Computed values

Within DFT-HSE06, interstitial Cl in amorphous In-Zn-O with an In/Zn atomic ratio of 1/1 (at a site where it rests at charge -1 as a chloride ion, with Cl bonded to Zn at 2.33 Å, Zn at 2.48 Å, Zn at 2.48 Å, In at 2.90 Å, Fermi level at the conduction band minimum, against ½Cl2) (remark: a learned potential made the glass; not checked against measurements; one site in one model; includes a lasting rearrangement of the glass) is found to have a formation energy (charge -1) of -0.03 eV.

MoBr adsorbed on Mo(111) was studied in optB88-vdW//rev-vdW-DF2 (remark: the same calculation in rev-vdW-DF2 missed its lab check), where its formation energy (against Mo(s), HBr(g) and H2(g)) equals -2.27 eV.

Within RPBE//rev-vdW-DF2, Ir(MeCp) adsorbed on Ir(211) (remark: the same calculation in rev-vdW-DF2 missed its lab check) is found to have a formation energy (against Ir(s), CH4(g) and H2(g)) of 5.89 eV.

V_O defect in amorphous In-Zn oxide, In/Zn = 1/5 (mean across sites, EF at CBM, reservoir ½O2) was studied in DFT-HSE06 (remark: a learned potential made the glass; not checked against measurements; some of its traps are shallow in r2SCAN, and may ionise in a larger cell), where its formation energy (charge 0) equals 3.50 eV.

Within RPBE//rev-vdW-DF2, CNC(CH2)NC on the (0001) surface of ruthenium precovered with 3.9 CN species per nm² (simulation cell of 1.02 nm² in the surface plane) (remark: the same calculation in rev-vdW-DF2 missed its lab check on clean surfaces; the layer rearranges into a higher form than its reference, and a lower one may exist) is found to have a formation energy (against CH4(g), NH3(g) and H2(g)) of 8.15 eV and a change in adsorption energy from the clean surface (positive if weaker) of 0.74 eV.

Ni(cyclo[CCHCHCHCH]) adsorbed on Al/Ni-terminated NiAl(110) precovered with 1.8 Ni(Cp) per nm² (simulation cell of 1.64 nm² in the surface plane) was studied in rev-vdW-DF2 (remark: this method missed its lab check on clean surfaces), where its formation energy (against Ni(s), CH4(g) and H2(g)) equals 6.30 eV.

Within RPBE//rev-vdW-DF2, Al(CH3)2Cl2 adsorbed on Al/Co-terminated CoAl(110) (remark: the same calculation in rev-vdW-DF2 missed its lab check; a bond is so stretched that an adsorbate may be little more than its pieces; a pose with a barely broken bond is lower; some starts fell apart, so it may be short-lived) is found to have a formation energy (against Al(s), CH4(g), HCl(g) and H2(g)) of -1.31 eV.

Within DFT-HSE06, a substitutional chlorine impurity (Cl_O) in low-density (4.75 g cm⁻³) amorphous InGaZnO4 (mean over sites, EF = E_CBM, vs. ½Cl2 and ½O2) (remark: a learned potential made the glass; not checked against measurements) is found to have a formation energy (charge +1) of 1.62 eV.

Within RPBE//rev-vdW-DF2, CH2NH2 adsorbed on tetragonal MoSi2(110) with mixed Mo/Si termination (remark: the same calculation in rev-vdW-DF2 missed its lab check) is found to have a formation energy (against CH4(g), NH3(g) and H2(g)) of 1.23 eV.

Within optB88-vdW//rev-vdW-DF2, CH3C(C)C(CH)CH3 on the Ru/Si-terminated CsCl-type RuSi(110) surface (remark: the same calculation in rev-vdW-DF2 missed its lab check) is found to have a formation energy (against CH4(g) and H2(g)) of 6.00 eV.

Within HISS, the O2 interstitial in amorphous Ga2O3 (relative to O2 in the gas phase, Fermi level at the CBM, averaged over positions next to voids) (remark: a learned potential made the glass; not checked against measurements, and a related check on crystals missed; without dispersion) is found to have a formation energy (charge 0) of 0.81 eV, a formation energy (charge -1) of -0.52 eV and a formation energy (charge -2) of -2.10 eV.

interstitial O in amorphous In-Ga-O with an In/Ga atomic ratio of 1/5 (at a site where it rests at charge 0 as a peroxide ion, with O bonded to Ga at 1.95 Å, Ga at 1.98 Å, and O bonded to Ga at 1.92 Å, In at 2.58 Å, Fermi level at the conduction band minimum, against ½O2) was studied in HISS (remark: a learned potential made the glass; not checked against measurements, and a related check on crystals missed; a single hole may be bound too weakly; one site in one model), where its formation energy (charge -1) equals -0.70 eV.

substitutional N at the O site in a-InGaZnO with In:Ga:Zn = 4:2:3 (for EF at the conduction band minimum and ½N2 and ½O2 reservoirs, at the oxygen site formerly bound to indium at 2.05, 2.10 and 2.11 Å) was studied in HISS (remark: a learned potential made the glass; not checked against measurements, and a related check on crystals missed; a single hole may be bound too weakly; one site in one model), where its formation energy (charge 0) equals 4.55 eV.

Within optB88-vdW//rev-vdW-DF2, Al(N(CH3)2)(Me-amd) adsorbed on Al/Ir-terminated IrAl(110) (Me-amd: N,N'-dimethylacetamidinate) (remark: the same calculation in rev-vdW-DF2 missed its lab check) is found to have a formation energy (against Al(s), CH4(g), NH3(g) and H2(g)) of 1.83 eV.

Al(N(CH3)2)2Cp adsorbed on Al-terminated Al3Ta(110) was studied in r2SCAN+rVV10//rev-vdW-DF2 (remark: the same calculation in rev-vdW-DF2 missed its lab check), where its formation energy (against Al(N(CH3)2)2Cp(g)) equals -3.23 eV and its formation energy (against Al(s), CH4(g), NH3(g) and H2(g)) equals 7.22 eV.

Within HSE06 (relaxed in HSE06), substitutional Cl at the O site in a-InGaZnO with In:Ga:Zn = 1:2:1 (O site with d(O–Zn) = 1.99 Å, d(O–In) = 2.16, 2.23 Å and d(O–Ga) = 2.18 Å in the defect-free cell, εF at CBM, μ = ½E(Cl2) and ½E(O2)) (remark: a learned potential made the glass; not checked against measurements; one site in one model; includes a lasting rearrangement of the glass) is found to have a formation energy (charge -1) of 2.08 eV.

Within r2SCAN+rVV10//rev-vdW-DF2, AlCl2 adsorbed on Al-terminated γ-TiAl(110) (remark: the same calculation in rev-vdW-DF2 missed its lab check; the slab's lower magnetic state isn't used) is found to have a formation energy (against Al(s), HCl(g) and H2(g)) of -3.68 eV.

Within optB88-vdW//rev-vdW-DF2, atomic N adsorbed on Mo/N-terminated β-Mo2N(001) (remark: the same calculation in rev-vdW-DF2 missed its lab check) is found to have a formation energy (against NH3(g) and H2(g)) of -0.50 eV.

Within RPBE, the Cu adatom on fcc Cu(111) (ideal cut) (remark: not checked against measurements) is found to have a formation energy (against the bulk) of 0.70 eV.

a single Cl-for-O substitution in amorphous-phase In2O3 (O site with original O–In bond lengths of 2.10, 2.18, 2.21 and 2.22 Å, EF at the CBM, referenced to ½Cl2 and ½O2) was studied in HSE06 (relaxed in HSE06) (remark: a learned potential made the glass; not checked against measurements; one site in one model), where its formation energy (charge +1) equals 1.18 eV.

Within r2SCAN+rVV10//rev-vdW-DF2, atomic O adsorbed on Al-terminated θ-CuAl2(001) precovered with 10.9 O per nm² (simulation cell of 1.46 nm² in the surface plane) (remark: the same calculation in rev-vdW-DF2 missed its lab check on clean surfaces; the surface itself rearranges; the layer rearranges into a higher form than its reference, and a lower one may exist; the layer has a lower arrangement that the search missed; may include a further rebuilding of the surface) is found to have a formation energy (against H2O(g) and H2(g)) of -3.00 eV and a change in adsorption energy from the clean surface (positive if weaker) of -0.78 eV.

adsorbed CCHCHCCHC on Rh(111) with preadsorbed N at 4.0 atoms/nm² (simulation cell of 1.01 nm² in the surface plane) was studied in rev-vdW-DF2 (remark: this method missed its lab check on clean surfaces; the layer rearranges into a higher form than its reference, and a lower one may exist), where its formation energy (against CH4(g) and H2(g)) equals 7.01 eV and its change in adsorption energy from the clean surface (positive if weaker) equals 0.88 eV.

a Ga vacancy near the interface of Al2O3 on GaN(0001) (4.2 Å into the GaN from interface 2, the N face, (000-1), of GaN against Al2O3, at a site bonded to 4 N, Fermi level at the VBM of GaN, against α-Ga) was studied in HISS (remark: one site in one model; the defect moves or rebonds away from this site; includes a wider rearrangement of the stack; not converged with the cell's size; a hybrid's energy for a metal is a doubtful reference; not checked against measurements), where its formation energy (charge +3) equals 4.12 eV and its formation energy (charge +2) equals 5.69 eV.

a vacant O site near the interface of the HfO2/SiO2 stack on the (001) face of Si (2.7 Å into the amorphous SiO2 from interface 2, the first interface of SiO2 with HfO2, at a site bonded to 2 Si, Fermi level at the VBM of Si, against O2 molecules) was studied in HISS (remark: one site in one model; not converged with the cell's size; not checked against measurements), where its formation energy (charge +2) equals 5.45 eV.

adsorbed ScCl on Al3Sc(111) (mixed Al/Sc termination, Al precoverage 13.8 nm⁻²) (simulation cell of 1.16 nm² in the surface plane) was studied in optB88-vdW//rev-vdW-DF2 (remark: the same calculation in rev-vdW-DF2 missed its lab check on clean surfaces), where its formation energy (against Sc(s), HCl(g) and H2(g)) equals -1.98 eV and its change in adsorption energy from the clean surface (positive if weaker) equals 0.40 eV.

Within HISS, interstitial F in amorphous Ga-Zn-O with an Ga/Zn atomic ratio of 1/5 (fluoride site at q = -1, F–Zn bond lengths 1.98, 2.14 and 2.49 Å, EF at the CBM, referenced to ½F2) (remark: a learned potential made the glass; not checked against measurements; one site in one model) is found to have a formation energy (charge -1) of -4.28 eV.

W adatom bearing a cyclic CCHCHCHCH ligand on W(110) was studied in optB88-vdW//rev-vdW-DF2 (remark: the same calculation in rev-vdW-DF2 missed its lab check), where its formation energy (against W(s), CH4(g) and H2(g)) equals 5.30 eV.

Within HSE06 (relaxed in HSE06), one added water molecule (whole or as two hydroxyls) in amorphous Ga-Zn oxide (Ga:Zn = 2:1) (at a site beside a void where it rests at charge 0 as two hydroxyls, with O bonded to Zn at 2.03 Å, Zn at 2.10 Å, Zn at 2.11 Å, and O bonded to Ga at 1.88 Å, Zn at 2.09 Å, Fermi level at the conduction band minimum, against water vapour) (remark: a learned potential made the glass; not checked against measurements, and a related check on crystals missed; without dispersion; one site in one model) is found to have a formation energy (charge 0) of -0.58 eV.

Within HISS, an interstitial O2 molecule in a-InGaO with In:Ga = 1:2 (site: beside a void, form at q = 0: triplet O2, metal bonds: none on either O, EC − EF = 0 eV, reference: O2(g)) (remark: a learned potential made the glass; not checked against measurements, and a related check on crystals missed; without dispersion; one site in one model) is found to have a formation energy (charge 0) of 1.43 eV, a formation energy (charge -1) of -0.06 eV and a formation energy (charge -2) of -1.27 eV.

Within DFT-r2SCAN, interstitial O near the a-HfO2/a-InGaZnO4 interface (0.5 Å into the amorphous HfO2 from interface 1, bonded to 1 Hf + 1 O + 1 Zn at charge 0, bonded to 1 Hf + 1 In + 1 Zn at charge -2, Fermi level at the VBM of amorphous InGaZnO4, against O2 molecules) (remark: one site in one model; includes a wider rearrangement of the stack; not converged with the cell's size; its depth differs with its charge; not checked against measurements) is found to have a formation energy (charge -2) of 2.64 eV.

an O vacancy near the interface of SiO2 on Si0.75Ge0.25(110) strained to Si (0.9 Å from interface 2 on the amorphous SiO2 side, site bound to 2 Si, Fermi energy at the Si0.75Ge0.25 valence band edge, chemical potential from molecular O2) was studied in DFT-HSE06 (remark: one site in one model; not checked against measurements), where its formation energy (charge 0) equals 5.10 eV.

Within HISS, interstitial O in amorphous Ga-Zn-O with an Ga/Zn atomic ratio of 1/2 (at a site where it rests at charge 0 as a peroxide ion, with O bonded to Zn at 1.97 Å, Zn at 2.04 Å, Zn at 2.20 Å, and O bonded to Zn at 2.01 Å, Ga at 2.20 Å, Zn at 2.50 Å, Fermi level at the conduction band minimum, against ½O2) (remark: a learned potential made the glass; not checked against measurements, and a related check on crystals missed; one site in one model) is found to have a formation energy (charge 0) of 0.27 eV.